| compound | space group | case | functional | theoretical energy band gap [eV] | measured |
|---|---|---|---|---|---|
| strontium aluminum oxide Sr2AlO4 | I4/mmm | (001) surface plane, 6.2 Å film | DFT-r2SCAN | 0.00 | - |
| Zr3Ni4As2Sb2 | I-42m | - | DFT-HSE06 | 0.75 | - |
| half-Heusler ScNiBi(110) slab | - | 6.5 Å film | DFT (LDA) | 0.00 | - |
| AgCd2GaS4 | I-42m | (100) surface, 8.6 Å film | DFT-HSE06 | 2.29 | bulk AgCd2GaS4 (orthorhombic, Pmn21): optical gap = 2.15 eV (300 K) |
| manganese tin selenide MnSnSe4 | C2/m | - | DFT-HSE06 | 0.00 | - |
| Ag2CdGeTeS3 | P1 | - | DFT-HSE06 | 1.67 | - |
| Cr-Fe-Al-Ga compound Cr2Fe4AlGa | P-4m2 | - | TPSS | 0.00 | - |
| La-Ag-Al compound LaAg4Al2 | - | (100) surface slab, about 10 Å thick (on the ordered crystal's own axes) | HSEsol | 0.00 | - |
| barium gold phosphide BaAu2P4 | Fddd | - | DFT-HSE06 | 0.81 | - |
| RuCoCuAl | F-43m | (110) surface, 4.1 Å film | DFT-HSE06 | 0.00 | - |
| calcium rhodium phosphide CaRhP | I4_1md | (110) surface plane, 10.2 Å film | MVS | 0.00 | - |
| gallium aluminum selenide GaAlSe3 | C2/m | - | r2SCAN+D3(BJ) | 1.80 | - |